Simulation summary

(01-1)-oriented Fe$_{7}$O$_{8}$ surface (space group P-1), Fe$_{4}$O$_{4}$-terminated, with Fe$_{3}$O$_{4}$ beneath, from the bulk band edges; r2SCAN+U; conduction band minimum below the vacuum level: 3.08 eV
(110)-oriented Bi$_{2}$O$_{6}$Te surface (space group Cmce), terminated by a half layer of TeO$_{2}$, with O beneath, from the bulk band edges; hybrid DFT (HSE06); conduction band minimum below the vacuum level: 4.62 eV
(001)-oriented C$_{28}$H$_{28}$Cu$_{2}$I$_{2}$N$_{6}$S$_{2}$ surface (space group P-1), terminated by H (out of HS), with C, H, a half layer of H, C (out of CH$_{2}$) and NI beneath, from the bulk band edges; r2SCAN+rVV10; conduction band minimum below the vacuum level: 3.45 eV
(001)-oriented Bi$_{2}$Co$_{2}$NbSc surface (space group Pmn2$_{1}$), terminated by a half layer of Co, with Co and NbBi beneath, from the bulk band edges; DFT (r2SCAN); conduction band minimum below the vacuum level: 2.98 eV
(100)-oriented O$_{2}$SScY surface (space group P4mm), terminated by a half layer of ScOS, with YO beneath, from the bulk band edges; DFT (r2SCAN); conduction band minimum below the vacuum level: 2.14 eV
(001)-oriented Pt$_{2}$ScSn$_{2}$V surface (space group Pmn2$_{1}$), Pt-terminated, with ScVSn$_{2}$ beneath, from the bulk band edges; DFT (r2SCAN); conduction band minimum below the vacuum level: 3.87 eV
GaAl3N4 (space group Pmn21), (100) surface, ending in Al2N2 over GaAlN2, from the bulk band edges; hybrid DFT (HSE06); conduction band minimum below the vacuum level: 1.70 eV
(110)-oriented BeSe$_{2}$Zn surface (space group Pna2$_{1}$), Se-terminated, with Be beneath, from the bulk band edges; hybrid DFT (HSE06); conduction band minimum below the vacuum level: 2.69 eV
(110)-oriented Ag$_{2}$F$_{7}$FeZn surface (space group Imma), terminated by a half layer of F, with F and F beneath, from the bulk band edges; hybrid DFT (HSE06); conduction band minimum below the vacuum level: 4.71 eV
(11-20)-oriented rhombohedral β-cuprous thiocyanate surface, CuSCN-terminated, with CuSCN beneath, from the bulk band edges; hybrid DFT (HSE06); conduction band minimum below the vacuum level: 2.11 eV
C6H8CdI2N4 (space group C2/c), (001) surface, ending in H over CH, from the bulk band edges; hybrid DFT (HSE06); conduction band minimum below the vacuum level: 1.09 eV
(100)-oriented MoO$_{5}$Zr surface (space group C2/c), O-terminated, with O and ZrMoO beneath, from the bulk band edges; DFT (r2SCAN); conduction band minimum below the vacuum level: 4.71 eV
(100)-oriented PRuSe surface (space group P2$_{1}$/c), Se-terminated, with Ru beneath, from the bulk band edges; hybrid DFT (HSE06); conduction band minimum below the vacuum level: 4.72 eV
(0001)-oriented Mg$_{3}$O$_{11}$Ta$_{6}$ surface (space group P-3m1), terminated by a half layer of Mg, with Mg and 3 O beneath, from the bulk band edges; hybrid DFT (HSE06); conduction band minimum below the vacuum level: 2.08 eV
(100)-oriented trirubidium arsenate surface (space group Pnma), O-terminated, with 2 Rb beneath, from the bulk band edges; hybrid DFT (HSE06); conduction band minimum below the vacuum level: 1.17 eV
(110)-oriented wurtzite-derived zinc titanium nitride surface, TiN-terminated, with N beneath, from the bulk band edges; DFT (r2SCAN); conduction band minimum below the vacuum level: 2.36 eV